DFT results

| crystal | case | theory | remark | core-level C 1s binding energy (from the vacuum level of the adsorbate-free surface, calibrated to one measured line) [eV] |
|---|---|---|---|---|
| hydroxylated (1̄11) facet of m-HfO₂ bearing 2.3 terminal and 2.3 bridging OH groups plus 2.3 adsorbed H₂O per nm² | C atom (in C8H25N4Sn; bonded to 3 H and N; C-N 1.45 Å; one of 6 alike) of reacted Sn(NMe2)4 (turned into C8H25N4Sn (with H from the slab, on Hf and O)), surface coverage 0.76 nm⁻² | PBEsol ΔSCF on r2SCAN+rVV10 geometries | its lab check passed, but had no case like this; other products may be lower | 290.16 |